[LAK on r2SCAN geometries] amorphous In-Zn oxide (In:Zn = 1:2), O atom (bonded to 2 In and 2 Zn; 2.84 Å from the defect) at an O vacancy with one H 2.4 Å away (charge -1; as H on metal; the missing O was bonded to 2 In and 2 Zn; the metals nearest to the vacant site are In at 1.8 Å, Zn at 2.2 Å, In at 2.4 Å, Zn at 2.4 Å and Zn at 3.5 Å) (remark: such values missed their lab check; a learned potential made the glass; it may ionize in a larger cell; metals trap two of the electrons, and in HSE06 such forms are almost never as stable as charge +1): ¹⁷O quadrupolar coupling constant C_Q = -2.02 MHz
[r2SCAN+rVV10] a free-standing (100) film of 6 cation layers cut from β (C2/m) Ga2O3, indexed on a 12.2 × 3.0 × 5.8 Å cell, 2×1 cell, bare, doped with 2 Zn for Ga and 1 O vacancy per 35 Å² cell, dopants in the outermost cation layer (remark: this method missed its lab check): segregation energy from the film center, negative if favorable = -0.477 eV per Zn
[LAK with a full core hole on r2SCAN geometries] In-Ga-Zn oxide (amorphous, 3:1:1 metal atomic ratio), O atom (neighbours Ga at 1.86 Å (which has 4 O), In at 2.14 Å (6 O), Zn at 2.15 Å (5 O), In at 2.17 Å (6 O)), defect-free, quenched sample 8, 1 eV broadening, energy scale calibrated to ZnO's measured peak (remark: such values missed their lab check; a learned potential made the glass): onset energy of the oxygen K-edge NEXAFS spectrum at the 0.25 Mb level = 532.61 eV, intensity-weighted mean energy of the O K-edge absorption (528–548 eV) = 538.31 eV, O K-edge XAS peak position (1st of 3 peaks) = 534.6 eV, O K-edge absorption peak energy (2nd of 3 peaks) = 536.0 eV, O K-edge absorption peak energy (3rd of 3 peaks) = 538.1 eV
[rev-vdW-DF2] Al(C₂H₅)₂I* → Al(C₂H₅)₂* + I* on Al/Cu-terminated θ-CuAl₂(101) (remark: this method missed its lab check; a bond is so stretched that an adsorbate may be little more than its pieces; no saddle was found on the path; the top lies below the separated reactants or products): top of the proposed energy profile, referenced to the adsorbed reactant = 0.00 eV
[r2SCAN] Mo (space group Im-3m), C-F pair (interstitial C and F off-centre on a vacant Mo site), 108-site supercell, 2.32 Å apart, sharing no host neighbours, C beside 5 Mo, F beside 3 Mo: off-centre shift of fluorine relative to its lattice site = 1.28 angstrom
[HSE06] indium vacancy near the interface between Al₂O₃ and As-terminated In₀.₅Ga₀.₅As(001), 2.3 Å into the In0.5Ga0.5As from interface 2, the lower As-terminated (001) face of In0.5Ga0.5As against Al2O3, at a site bonded to 4 As (remark: one site in one model; one charge is only metastable; the defect moves or rebonds away from this site; this method missed its lab check): vertical trap level above EV of In₀.₅Ga₀.₅As, charge state 0 → +1 = 0.37 eV, lattice relaxation energy following the vertical 0 → +1 transition = 0.49 eV, configuration-coordinate difference ΔQ between the +1 and 0 charge states = 6.9 amu^½ Å
[PBEsol] 4H-SiC, Clᵢ, 4H polytype, charge +1: on-site IFC of Cl (softest axis) = 5.4 eV/Å², on-site force constant of Cl along the intermediate principal axis = 17.7 eV/Å², largest eigenvalue of the on-site force-constant matrix of Cl = 47.6 eV/Å²
[r2SCAN+rVV10] unsupported 8-cation-layer (011) slab cleaved from ferroelectric o-Hf₀.₅Zr₀.₅O₂ (Pca21), polar axis c, Hf and Zr in alternate planes, with 1 × (O added as a peroxide) on each face per 37 Å² cell, faces named by its polarization as cut (remark: not checked against measurements; the film left that phase as it relaxed, and what it became depends on the search; the bare film is only metastable): energy to add oxygen from O₂ to the adsorbate-free film as peroxide, per added atom (negative if downhill) = -0.811 eV
[rev-vdW-DF2] bare Rh(111), band of the bend of NH bonded to N and two Rh (the lower in wavenumber of 2 such; one mode per cell) at the reacting site after the step N2H4 → NHNH2* + H* (N2H4 dissociates at a bond to H), 1.0 nm² cell (remark: such values missed their lab check in r2SCAN+rVV10; the product may have lower forms): band position (harmonic approximation) = 656 cm⁻¹
[harmonic transition-state theory on rev-vdW-DF2] dissociation of adsorbed Al(N(CH₃)₂)(Cp) into adsorbed Al(N(CH₃)₂) and adsorbed Cp on the Al/Ir-terminated IrAl(110) surface (remark: this method missed its lab check on barriers; an adsorbate's ring lies on the surface, and has nearly left its metal): log₁₀ of the forward rate constant kf (s⁻¹) at 200 °C = 9.3, log₁₀ of the forward rate constant kf (s⁻¹) at 300 °C = 10.1, log₁₀ of the forward rate constant kf (s⁻¹) at 400 °C = 10.7
[HSE06 on r2SCAN geometries] In-Ga-Zn oxide (amorphous, 3:1:2 metal atomic ratio), O atom (bonded to 1 In, 1 Ga and 2 Zn; 2.90 Å from the defect) at an O vacancy holding one H (charge -1; as H on metal; the missing O was bonded to 1 In and 2 Zn; nearest metals Zn at 1.8 Å, In at 1.9 Å, Zn at 1.9 Å, In at 3.1 Å and Ga at 3.5 Å) (remark: such values missed their lab check; a learned potential made the glass; it may ionize in a larger cell; metals trap two of the electrons, and in HSE06 such forms are almost never as stable as charge +1; the sign means little, as η is near 1): ¹⁷O quadrupolar coupling constant C_Q = -2.45 MHz
[a mean-field microkinetic model on rev-vdW-DF2 (worse than guessing on published processes)] thermal ALD cycle WOF₄ → purge → SiH₃N(CH₃)₂ → purge for WSi₂ on Si-terminated WSi₂(112) of the tetragonal phase, doses: 10 Pa for 2 s then 100 Pa for 10 s, with 5 s purges (remark: this model missed its lab check; some by-products' volatility is assumed; saturation is unsure, as dense layers rebuild the surface; no growth of WSi2, with solid SiO2 favoured; that may be false, as this functional puts deposition too far uphill): net Si deposition per ALD cycle at 200 °C = 0.011 atoms/nm², net W deposition per ALD cycle at 200 °C = 0.0052 atoms/nm²
[r2SCAN] gallium zinc oxide (amorphous, 5 Ga per 1 Zn), O atom (bonded to 1 Ga and 2 Zn; 3.85 Å from the defect) at an O vacancy holding two H (charge +2; as one H on metal and a hydroxyl; the missing O was bonded to 3 Ga; nearest metals Ga at 1.6 Å, Ga at 2.6 Å, Ga at 3.0 Å, Ga at 3.3 Å and Ga at 3.3 Å) (remark: such values missed their lab check; a learned potential made the glass): ¹⁷O quadrupolar coupling constant C_Q = 5.24 MHz, quadrupolar asymmetry parameter ηQ = 0.66
[one-shot HSE06 on r2SCAN+rVV10 orbitals and geometries] unsupported 6-cation-layer (001) slab cleaved from ferroelectric o-ZrO₂ (Pca21), polar axis c, 1×2 cell, with 2 × (OH⁻ added on the positive face and H⁺ added on the negative face), doped with 2 Ga for Zr and 1 O vacancy per 53 Å² cell, dopants in the outermost cation layer at the polarization's positive face (remark: not checked against measurements; includes a lasting rearrangement of the host): energy of solution per Ga ion, β-Ga₂O₃ taken up, monoclinic ZrO₂ given off = 0.169 eV per Ga
[LAK on r2SCAN geometries] α-Ga2O3 (R-3c) with F on 2.08% of the O sites (1.3×10²¹ cm⁻³), periodic array of neutral dopants, at the undoped r2SCAN lattice, no spin-orbit coupling (remark: the same calculation in HSE06 missed its lab check): theoretical doped-minus-undoped band gap difference using the host-like band edges = -0.066 eV
[HSE06] ordered GeSe₀.₇₅S₀.₂₅ (space group P1̄, #2), Coᵢ, an ordered alloy (remark: a lower state may be missing; less sure for a partly filled d or f shell; a charge may not be stable; this method missed its lab check): (+2/+1) defect level above the top of the valence band = 0.29 eV, (+2/+1) defect level below the bottom of the conduction band = 1.17 eV, (+1/0) defect level above the top of the valence band = 1.11 eV, (+1/0) defect level below the bottom of the conduction band = 0.36 eV, (0/-1) defect level above the top of the valence band = 1.25 eV, (0/-1) defect level below the bottom of the conduction band = 0.22 eV
[r2SCAN ΔSCF] amorphous In-Ga oxide (In:Ga = 1:1), O atom (neighbours Ga at 1.82 Å (which has 4 O), Ga at 2.00 Å (4 O), In at 2.16 Å (6 O), In at 2.31 Å (6 O); 2.33 Å from the defect) at an O vacancy holding one H (charge +1; as H on metal; the missing O was bonded to 1 In and 2 Ga; nearest metals Ga at 1.9 Å, In at 2.2 Å, Ga at 2.4 Å, Ga at 2.9 Å and Ga at 3.5 Å) (remark: not checked against measurements; a learned potential made the glass; without the cell's charged background, about 0.2 eV higher per unit of positive charge): O 1s binding energy relative to the average for oxygen in the defect-free film = 0.71 eV
[harmonic transition-state theory on r2SCAN+rVV10//rev-vdW-DF2] SiH₂I₂* dissociation to SiH₂I* and I* on the Ni/Si-terminated NiSi(111) surface at a preadsorbed PF₃ coverage of 2.6 nm⁻², 1.16 nm² cell (remark: the same calculation in rev-vdW-DF2 missed its lab check on clean surfaces' barriers; it may split as it lands; the layer rearranges into a higher form than its reference, and a lower one may exist): log₁₀ of the forward rate constant kf (s⁻¹) at 200 °C = 6.4, log₁₀ of the forward rate constant kf (s⁻¹) at 300 °C = 7.6, log₁₀ of the forward rate constant kf (s⁻¹) at 400 °C = 8.4
[binary-encounter-Bethe (BEB) theory on Hartree-Fock orbitals with an ωB97M-V threshold] gaseous MoCp(allyl), name: (allyl)(cyclopentadienyl)molybdenum (remark: not checked against measurements; a ground state's spin is unsure): electron-impact ionisation rate coefficient for Maxwellian electrons at kT = 2 eV = 1.7e-15 m³/s
[ωB97M-V/SMD//B3LYP-D4] first intermediate in the aqueous oxidation of the Si-H bond of Si(OH)-H on an edge of a ten-atom cage cut from silicon and capped with H, as on a (100) face (a cluster model of silicon) by H2O2 with HCl, 3 further explicit waters, etchant at 1 mol/L, its parts already together, multistep oxidation; at this point: adduct: Si–H(leaving group) Wiberg bond index = 0.93, charge of the central Si in Knizia's intrinsic atomic orbital scheme = 0.62 e, q_IAO(leaving H) = -0.11 e
[transition-state theory on r2SCAN+rVV10] GeSe glass, reaction Ge-Ge + H2O → Ge-OH + H-Ge of one molecule with one Ge-Ge bond, at one 2.47 Å bond picked as typical, with the attacked Ge bonded to 2 Se and 2 Ge, and the leaving Ge to 2 Se and 2 Ge at angles of 91°, 102° and 151° to the bond (remark: not checked against measurements; a learned potential made the glass; no tunnelling or back reaction): log10 prefactor (s⁻¹, incl. ZPE term, 900 °C) = 12.7
[DD-PBE0 on HSE06 geometries] α-Al2O3 (space group R-3c), interstitial Ni, charge -1, spin 1/2, about C1 symmetry, nucleus: Ni with 3 O at 1.97 to 2.22 Å and 4 Al at 2.18 to 2.28 Å, part of the defect and with the most spin (remark: transition-metal guests' couplings missed their lab check; this charge is never the stable one): ⁶¹Ni anisotropic hyperfine coupling (A∥ − A_iso)/2 = -17.9 MHz
[r2SCAN] O vacancy near the o-Hf₀.₅Zr₀.₅O₂(100)/a-Al₂O₃ interface, 0.7 Å into the amorphous Al2O3 from interface 1, at a site bonded to 2 Al + 1 Hf (remark: one site in one model; shallow levels aren't counted; a lower structure may be missing): stable charge state with the Fermi level at the VBM of orthorhombic Hf₀.₅Zr₀.₅O₂ = 2 e, stable charge state (EF at CBM of orthorhombic Hf₀.₅Zr₀.₅O₂) = 0.00 e
[r2SCAN+rVV10] AlF₃ (bulk) (space group R-3c), etch reaction AlF3(s) + CH3COOH(g) → AlF2(CH3COO)(g) + HF(g): ΔE_overall per atom removed = 2.93 eV
[HSE06 ΔSCF on r2SCAN+rVV10 geometries] OH-terminated m-ZrO₂(1̄11) (4.5 bridging OH nm⁻²), surface Zr atom (bonded to 6 O, and to N of the adsorbate; 1.3 Å below the adsorbate-free surface's top heavy atom) beside intact adsorbed BuNH2, coverage 0.75 per nm² (remark: its lab check passed, but had no case like this; its calibration, in a metal, may not carry over; a bond of the surface opens; less sure for a transition metal in a compound): Zr 3d5/2 binding energy (referenced to the vacuum level of the adsorbate-free surface, calibrated to one measured line) = 186.34 eV
[r2SCAN] gallium zinc oxide (amorphous, 1 Ga per 5 Zn), O atom (bonded to 2 Ga and 2 Zn; 3.18 Å from the defect) at an O vacancy (charge +2; the missing O was bonded to 1 Ga and 2 Zn; nearest metals Zn at 1.8 Å, Zn at 1.8 Å, Ga at 2.9 Å, Zn at 3.1 Å and Zn at 3.5 Å) (remark: not checked against measurements; a learned potential made the glass; without the cell's charged background, about 0.2 eV higher per unit of positive charge; with the core hole its sign may differ): initial-state O 1s core-level shift (CLS) from the mean O binding energy in the defect-free film = 0.44 eV, initial-state O 1s core-level binding energy shift relative to the same atom in the defect-free structure = -0.48 eV
[optB86b-vdW on r2SCAN geometries] Ti₅Si₃ (space group P6₃/mcm, #193), Y_Ti, the lowest of the inequivalent sites (remark: not checked against measurements): defect formation energy of dissolved Y, chemical potentials fixed by bulk Y and bulk Ti = 0.74 eV
[r2SCAN] diffusive transport of magnesium along the Ir(111)/TiN(111) coincidence interface (TiN terminated by Ti), matched at 16:13 surface cells, rotated by 13.9°, TiN strained by 0.8% and 0.8% (remark: this method missed its lab check; an idealized interface; metastable, as the host can rebuild around the defect): energy of the segregated solute minus that at its most stable site in bulk Ir = -0.14 eV
[harmonic transition-state theory on r2SCAN+rVV10//rev-vdW-DF2] elementary step H₂O* + Cl* ⟶ HCl* + OH* on Cl-precovered Ir(111) at 7.8 Cl per nm², 1.03 nm² cell (remark: the same calculation in rev-vdW-DF2 missed its lab check on clean surfaces' barriers; the layer rearranges into a higher form than its reference, and a lower one may exist; the barrier may be too high, as the path starts above the reactants' lowest state; the search may have missed a lower arrangement of the layer): log10 of the forward rate constant in site⁻¹ s⁻¹ at 200 °C and unit coverages = -0.7, log10 of the forward rate constant in site⁻¹ s⁻¹ at 300 °C and unit coverages = 1.8, log10 of the forward rate constant in site⁻¹ s⁻¹ at 400 °C and unit coverages = 3.6, log10 of the backward rate constant in site⁻¹ s⁻¹ at 300 °C and unit coverages = 10.9
[PW6B95-D3(BJ)//ωB97X-D3(BJ)] the reactant complex of the gas-phase protolysis SiH2I2 + HN(CH3)2 → SiHI2N(CH3)2 + H2, singlet (remark: not checked against measurements): enthalpy at 298 K with respect to the infinitely separated reactants = -32.9 kJ mol⁻¹
[rev-vdW-DF2//r2SCAN+rVV10] clean tantalum (110) surface, reaction SiCl4 → SiCl3* + Cl* (dissociative adsorption), 1.23 nm² cell (remark: not checked against measurements): E_ads of the unreacted molecule (negative = bound) = -0.35 eV
[r2SCAN] indium zinc oxide (amorphous, 1 In per 1 Zn), In atom (bonded to 6 O; 3.72 Å from the defect) at an O vacancy (charge 0; the missing O was bonded to 2 In and 2 Zn; nearest metals In at 1.7 Å, In at 2.0 Å, Zn at 2.1 Å, Zn at 2.5 Å and In at 3.6 Å) (remark: such values missed their lab check, which had only other elements; a learned potential made the glass): indium-115 quadrupolar coupling C_Q = 162 MHz, quadrupolar asymmetry parameter ηQ = 0.58